Relaxed structures from a DFT study of interstitial O near the interface of amorphous Al2O3 on amorphous InGa3Zn2O8

They can include metastable forms and reference structures, such as a clean host or a free molecule. Learned potentials proposed many of the starting structures, and made any amorphous part.

A periodic cell (Al104Ga60In20O317Zn40, charge -2), relaxed in HSE06:
541
Lattice="11 11 0 -11 11 0 0 0 25.3497" pbc="T T T"
Ga -2.632 3.95 0.211
O -3.148 9.382 0.219
O 7.857 9.361 0.207
Ga -2.631 14.927 0.209
O 0.269 9.901 0.262
O 0.276 20.892 0.263
In 2.517 3.895 0.431
In 2.532 14.893 0.386
O 5.574 7.196 0.646
O -5.404 7.183 0.66
Zn -3.497 11.333 0.745
Zn 7.521 11.304 0.691
Zn -7.418 11.691 0.704
Zn 3.592 11.67 0.67
Ga -1.433 9.103 0.921
Ga -5.467 16.245 0.943
Ga 5.542 16.243 0.948
Ga -1.426 20.082 0.913
Ga 3.453 7.345 0.984
Ga 3.453 18.327 0.972
O -2.057 5.502 1.124
O 3.676 5.469 1.123
O -2.073 16.498 1.111
O 3.685 16.457 1.096
In -0.026 6.208 1.231
O 1.516 7.727 1.17
O -5.224 14.182 1.228
O 5.782 14.184 1.184
In -0.038 17.185 1.24
O 1.511 18.704 1.168
O -2.034 2.863 1.583
Zn -0.086 2.873 1.637
O -1.96 13.861 1.553
Zn -0.028 13.869 1.634
O 0.316 0.989 1.71
O -7.714 10.094 1.732
O 3.277 10.109 1.737
O 0.346 11.979 1.727
O -8.03 13.307 1.708
O 2.964 13.297 1.658
Zn -9.559 9.676 1.871
Zn 1.423 9.711 1.885
O 8.958 10.538 2.13
O -2.036 10.56 2.14
O 6.263 11.348 2.183
O -4.754 11.368 2.239
O 0.723 4.479 2.296
O -1.144 7.816 2.307
O 0.736 15.481 2.326
O -1.153 18.799 2.309
Ga 6.03 13.097 2.604
Zn -2.717 6.412 2.746
O -7.06 7.789 2.74
Ga -4.988 13.122 2.702
Zn -2.752 17.389 2.736
O -5.012 5.527 2.775
O 3.936 7.819 2.764
O -5.01 16.554 2.751
O -3.758 8.009 3.074
O 7.23 8 3.111
Ga -0.73 11.408 3.139
Ga 10.271 11.386 3.11
Zn -2.324 3.649 3.278
Zn -2.236 14.667 3.251
Ga -5.384 7.303 3.371
Ga 5.601 7.29 3.394
Ga -7.14 9.862 3.448
Ga 2.823 13.016 3.446
Ga 3.84 9.854 3.454
In -3.724 10.016 3.494
In 7.266 10.007 3.469
Ga -8.13 13.03 3.512
O 0.358 9.855 3.584
O 0.349 20.834 3.559
O 0.904 6.744 3.844
O 4.644 13.544 3.843
Zn -6.278 15.575 3.822
O 7.269 13.426 3.927
O -3.63 13.477 3.861
Zn 4.774 15.598 3.916
O 0.899 17.726 3.87
Ga -0.332 19.077 3.947
Ga 1.215 4.819 4.032
Ga -0.321 8.101 3.951
O -6.346 13.559 3.957
O -8.121 11.335 4.119
O 2.87 11.349 4.123
Ga 1.231 15.807 4.069
Zn 2.77 18.108 4.242
O -1.031 1.821 4.265
O -2.334 5.233 4.277
Zn 2.764 7.127 4.291
O -0.994 12.845 4.295
O -2.26 16.256 4.264
O -5.584 9.64 4.379
O 5.405 9.726 4.393
O 1.698 2.939 4.551
O 3.035 5.207 4.553
O 1.749 13.947 4.557
O 3.069 16.204 4.594
O -8.047 8.869 4.979
O 2.939 8.903 5.019
Zn -9.421 10.273 5.047
O -2.381 10.689 4.954
O 8.603 10.65 4.957
Zn 1.591 10.341 5.106
O -5.85 7.137 5.179
O 5.118 7.198 5.201
Ga -2.755 12.536 5.197
Ga 8.28 12.494 5.212
O -5.115 15.391 5.412
Ga 5.462 13.439 5.548
O -0.992 8.048 5.625
O 5.895 15.239 5.612
O -0.932 19.102 5.652
O 0.438 4.707 5.751
O 0.496 15.701 5.809
Zn -0.299 2.864 5.859
Ga -5.568 13.624 5.856
Zn -0.358 13.918 5.911
Ga -6.424 8.766 5.977
Ga 4.586 8.82 5.987
O -4.464 12.103 5.965
O 6.606 12.117 6.085
In -3.189 15.953 6.147
In -3.192 4.956 6.182
O -2.278 2.84 6.486
In 2.354 3.92 6.477
Zn 4.88 5.797 6.484
O -2.297 13.87 6.484
In 2.403 14.842 6.49
Zn 4.787 16.81 6.495
Zn -0.272 6.358 6.564
Zn -0.215 17.382 6.605
In 9.041 9.546 6.727
In -1.866 9.623 6.728
O 0.61 10.288 6.707
O -7.25 13.248 6.726
O 4.035 13.433 6.726
O -10.05 10.51 6.781
O -6.485 10.362 6.989
O 4.514 10.414 7.004
O -3.886 9.165 7.244
O 7.058 9.146 7.251
Ga -4.7 10.806 7.268
Zn -8.747 11.892 7.27
O 0.969 2.473 7.406
O -1.822 5.709 7.446
Ga 6.285 10.802 7.383
O 0.966 13.449 7.428
O -1.795 16.717 7.414
O 1.32 7.059 7.467
O 1.287 18.223 7.471
O 3.529 5.091 7.63
O -4.67 5.895 7.691
O -4.997 14.173 7.662
O 3.465 16.122 7.683
O -4.582 16.923 7.697
O -6.718 7.977 7.763
O 4.247 8.016 7.805
Ga 0.874 8.749 7.793
Zn 1.519 11.589 7.779
Ga 0.956 19.958 7.806
O -2.095 11.326 8.077
O 8.852 11.259 8.055
Ga 4.442 12.917 8.429
O -0.873 8.832 8.455
Ga -6.354 13.016 8.476
In 8.079 13.198 8.492
In -3.113 13.306 8.504
O -0.823 20.019 8.505
Zn 2.913 6.646 8.649
Zn 2.835 17.758 8.627
Ga 3.881 9.746 8.691
Ga -7.048 9.761 8.734
O 6.128 12.167 8.682
In 6.189 7.739 8.822
In -4.784 7.771 8.782
O -4.824 11.907 8.771
O 2.06 9.499 8.937
O -7.665 11.726 8.93
O 3.16 11.736 8.907
Ga -5.258 15.651 9.015
O -8.82 9.369 9.063
Ga 5.614 15.789 9.083
Ga 0.432 2.634 9.184
O -3.759 3.949 9.237
Zn -2.089 5.102 9.237
Ga 0.415 13.718 9.21
Zn -2.056 16.148 9.217
O -1.282 3.184 9.492
O -1.296 14.175 9.456
O 5.501 9.674 9.641
O 4.525 14.304 9.628
Ga 9.65 10.908 9.748
O 0.299 11.862 9.716
O -3.623 15.081 9.682
O 1.646 3.893 9.829
O -5.532 9.51 9.785
Ga -1.415 11.013 9.788
O -6.432 14.28 9.802
O 1.657 14.936 9.83
O 0.246 0.88 9.858
O 4.949 6.196 9.92
Ga -1.467 7.905 9.912
Ga -1.414 18.946 9.912
O -6.04 6.249 9.983
O -3.159 7.236 9.959
O -3.128 18.345 9.976
Zn -9.04 11.045 10.242
O -0.727 17.296 10.23
O -0.792 6.255 10.296
Zn 1.94 11.042 10.384
O 8.237 11.98 10.54
Zn -4.711 11.13 10.61
Zn 6.319 11.229 10.559
O -2.776 12.028 10.614
O 2.276 6.885 10.664
O 2.327 17.894 10.727
Ga 3.122 14.341 10.82
Ga 3.11 3.325 10.853
O -1.216 9.492 10.963
O -1.183 20.474 11.018
In 0.832 5.378 11.143
In 0.851 16.424 11.171
O 2.999 9.815 11.371
O -8.041 9.877 11.416
In -1.844 2.577 11.624
O -8.534 12.76 11.579
O 2.477 12.771 11.561
In -1.901 13.697 11.579
Zn -3.238 6.295 11.737
Ga 4.378 6.361 11.684
Zn -3.225 17.299 11.702
Ga 4.334 17.416 11.718
Ga 2.231 8.287 11.92
O -0.009 14.566 11.948
O -0.013 3.529 11.977
O 3.548 15.663 12.043
Ga 2.227 19.347 11.951
O 3.498 4.684 12.07
O -5.643 12.006 12.096
O 5.344 12.029 12.062
O -2.756 4.461 12.154
O -2.653 15.553 12.27
O -4.984 6.92 12.408
O 6.032 6.935 12.364
Zn -7.344 11.242 12.547
Zn 3.689 11.184 12.549
Ga 1.075 1.557 12.819
Ga -1.163 9.088 12.801
O -0.697 12.173 12.833
Ga 1.09 12.585 12.832
O -0.711 1.119 12.864
O -2.525 7.842 12.937
Ga -1.155 20.081 12.857
O 3.504 7.463 13.003
O 0.632 8.312 12.964
O 3.487 18.492 13.045
O -2.519 18.836 12.975
O 0.632 19.313 13.004
O 0.642 5.63 13.258
O 0.65 16.642 13.283
Ga -4.789 12.884 13.413
Ga 6.201 12.871 13.411
Ga -4.288 8.241 13.519
Ga 6.72 8.233 13.521
O 1.978 11.101 13.542
O -9.045 11.103 13.573
O 8.037 13.123 13.62
O -2.954 13.152 13.646
Al 0.062 4.047 13.678
O -4.982 14.695 13.671
O 6.009 14.68 13.679
Al 0.037 15.062 13.659
Al -3.151 4.08 13.831
Zn 4.149 4.176 13.773
O -4.411 10.03 13.796
O 6.56 10.029 13.788
Zn 4.145 15.18 13.773
Al -3.143 15.095 13.884
O 1.287 2.859 14.088
O 1.283 13.893 14.087
Al 0.725 7.04 14.242
Al 0.732 18.047 14.281
O -1.27 10.04 14.373
O 9.729 10.021 14.439
O -1.431 4.034 14.609
Ga -1.541 11.982 14.557
Ga 9.462 11.951 14.591
O -1.416 15.055 14.65
O -3.474 5.601 14.795
Al 3.752 7.495 14.831
O -3.484 16.598 14.846
Al -7.245 7.508 14.865
O 4.228 5.712 15.054
O -5.192 7.618 15.108
O 5.8 7.612 15.1
O -7.61 9.312 15.125
O 3.378 9.301 15.1
O -5.45 12.377 15.129
O 5.532 12.365 15.117
O 4.234 16.717 15.051
Al -8.966 10.49 15.184
Al 2.027 10.49 15.17
O 2.098 6.777 15.261
O -0.654 7.287 15.277
Al 6.493 10.844 15.316
Al -4.494 10.853 15.317
O 2.106 17.78 15.296
O -0.641 18.28 15.329
O 3.325 3.434 15.507
O 3.33 14.439 15.503
Al -5.087 5.798 15.63
Al -2.201 6.495 15.732
Al -5.102 16.798 15.657
Al -1.022 9.007 15.848
Al -2.195 17.493 15.752
O -0.432 1.905 15.911
Al 1.48 2.518 15.854
Al 2.581 5.126 15.895
O -2.892 11.374 15.905
O 8.085 11.381 15.907
O -0.429 12.912 15.903
Al 1.47 13.527 15.855
Al 2.593 16.127 15.908
Al -1.009 19.994 15.93
O 0.679 9.675 16.047
O 0.891 4.281 16.146
O -2.675 8.228 16.095
O -8.669 11.973 16.077
O 2.321 11.979 16.052
O -2.682 19.216 16.12
O 0.705 20.664 16.066
Al -6.175 13.703 16.178
Al 4.829 13.706 16.168
O 0.907 15.286 16.181
Al -1.105 3.576 16.401
Al -1.105 14.577 16.419
O -5.216 9.815 16.522
O 5.771 9.806 16.519
O -5.137 15.127 16.501
O 5.873 15.13 16.485
Al -4.354 8.228 16.732
Al 6.636 8.221 16.744
Al 4.103 9.365 16.735
Al -6.882 9.378 16.753
O -1.938 5.19 16.932
O -2.825 2.876 16.955
O -6.888 7.663 17.014
O 4.105 7.655 17.008
O -2.828 13.877 16.958
O -1.944 16.191 16.963
O -4.232 6.384 17.171
O -4.259 17.383 17.198
Al -3.602 4.422 17.359
Al -3.61 15.421 17.371
Al -2.93 12.213 17.473
Al 8.063 12.215 17.476
O 2.717 5.319 17.634
O 2.935 10.205 17.625
O 2.734 16.321 17.647
O -8.045 10.207 17.66
O -6.598 12.948 17.675
O 4.403 12.947 17.662
O 1.635 2.538 17.827
Al 1.177 9.623 17.788
O 1.637 13.53 17.827
Al 1.204 20.625 17.797
Al -8.229 12.035 17.938
Al 2.768 12.031 17.924
O -0.71 20.115 18.14
O -0.605 3.471 18.23
Al 1.257 4.356 18.232
Al 2.957 6.989 18.16
O 1.497 7.96 18.233
O -0.696 9.119 18.178
O -0.605 14.466 18.236
Al 1.261 15.356 18.224
Al 2.962 17.993 18.165
O -4.359 11.622 18.334
O 6.637 11.616 18.33
O 1.497 18.961 18.25
O -4.063 8.544 18.462
O 6.93 8.543 18.474
O -1.54 11.822 18.493
O 9.461 11.823 18.487
Al 0.024 1.816 18.564
O 0.208 5.75 18.58
O -10.021 11.207 18.614
O 0.981 11.208 18.613
Al 0.025 12.812 18.567
O 0.207 16.747 18.584
Al -3.655 6.842 18.929
Al -3.66 17.84 18.943
Al -1.436 5.069 18.961
Al -0.157 7.449 18.965
Al -1.439 16.067 18.966
Al -0.157 18.442 18.968
O -3.398 4.786 19.079
O -1.915 6.869 19.094
O -3.405 15.782 19.093
O -1.918 17.871 19.108
Al 5.239 12.549 19.206
Al -5.762 12.553 19.218
Al -4.522 10.068 19.39
Al 6.475 10.064 19.402
Al -1.439 10.261 19.364
Al 9.569 10.261 19.351
O -6.178 9.362 19.649
O 4.809 9.363 19.64
O -7.496 11.933 19.68
O 3.51 11.926 19.663
O 3.562 6.817 19.788
O 3.566 17.824 19.794
O 1.954 4.27 20.04
O 1.956 15.268 20.036
O -4.941 6.446 20.086
O 6.054 6.444 20.103
O -4.944 13.91 20.14
O 6.064 13.913 20.123
O -2.94 10.083 20.229
O 8.071 10.089 20.22
O 0.56 1.895 20.282
O 0.56 12.895 20.282
Al -9.922 11.154 20.497
Al 1.068 11.152 20.497
Al -4.768 15.7 20.524
Al 6.239 15.704 20.514
Al -5.994 7.839 20.641
Al 4.999 7.841 20.634
O -8.808 9.745 20.595
O 2.183 9.745 20.594
O -5.178 11.465 20.627
O 5.83 11.469 20.622
O -1.126 4.712 20.683
O 0.282 7.496 20.683
Al -7.129 10.463 20.685
Al 3.858 10.46 20.673
O -1.127 15.703 20.688
O 0.282 18.494 20.685
Al 3.026 5.492 20.797
O -0.48 10.342 20.804
Al 3.027 16.491 20.791
O -0.469 21.332 20.792
Al 1.403 3.063 21.223
Al 1.406 14.062 21.217
O 4.447 4.589 21.378
O 4.455 15.59 21.361
Al 0.145 5.827 21.534
Al 1.819 8.151 21.535
Al -4.343 12.82 21.492
Al 6.674 12.826 21.47
Al 0.148 16.821 21.537
Al 1.825 19.148 21.531
O -4.649 8.595 21.6
O 6.35 8.617 21.573
O 1.905 6.258 21.921
O -7.312 8.24 21.882
O 3.684 8.234 21.879
Al -3.3 9.584 21.893
Al 7.712 9.583 21.881
O 1.91 17.257 21.917
O -3.728 4.883 22.027
O -2.669 13.348 21.98
O 8.344 13.354 21.972
O -3.732 15.875 22.033
Al -2.041 4.227 22.145
Al -2.049 15.212 22.142
O -8.237 13.457 22.25
O 2.772 13.45 22.233
O -9.895 11.385 22.294
O 1.102 11.391 22.292
O 0.516 4.005 22.387
O 0.532 15.006 22.388
O 4.007 10.949 22.467
O -6.992 10.951 22.485
Al -0.287 10.18 22.607
Al 4.222 14.383 22.636
Al -0.28 21.17 22.599
O -1.817 9.064 22.726
Al -6.787 14.39 22.663
O -1.812 20.054 22.718
O -1.125 6.041 22.767
O 7.206 11.104 22.842
O 5.712 13.45 22.831
O -1.119 17.033 22.772
O -3.807 11.109 22.854
O -5.302 13.449 22.854
O 0.9 8.823 23.037
Al -8.428 11.835 23.048
Al 2.573 11.832 23.038
O 0.903 19.815 23.036
Al -4.351 5.781 23.432
O -5.919 6.405 23.373
O 5.082 6.405 23.372
Al -4.356 16.768 23.436
Al -1.669 7.479 23.545
Al -6.703 7.925 23.475
Al 4.29 7.921 23.476
Al -5.537 10.827 23.528
Al 5.469 10.822 23.497
Al -2.48 12.369 23.474
Al 8.528 12.364 23.457
Al -1.671 18.47 23.542
O -1.672 3.778 23.934
O -0.976 11.486 23.875
O 10.026 11.477 23.869
O -1.671 14.762 23.925
O -3.344 7.122 24.025
O -3.348 18.112 24.018
Al 0.096 3.981 24.059
O -5.537 9.16 24.131
O 5.466 9.159 24.11
Al 0.093 14.974 24.054
O -6.904 14.483 24.425
O 4.109 14.478 24.394
O 2.964 8.03 24.629
O 2.964 19.021 24.627
O 2.161 11.548 24.69
O -8.84 11.566 24.703
O -4.308 4.595 24.817
Al 1.131 8.395 24.779
Al -5.248 13.597 24.795
Al 5.766 13.593 24.755
O -4.318 15.584 24.825
Al 1.129 19.379 24.775
O -5.831 11.864 24.921
O 5.174 11.863 24.889
O -3.428 12.918 24.875
O 7.579 12.907 24.855
O 0.972 5.16 25.006
O -0.66 7.713 24.984
Al -4.347 8.207 25.049
Al 6.645 8.2 25.032
O 0.588 13.593 25.039
O 0.962 16.152 25.011
O -0.663 18.705 24.983
O 0.564 2.598 25.051
Al 0.442 0.753 25.208
Al 0.447 11.752 25.209
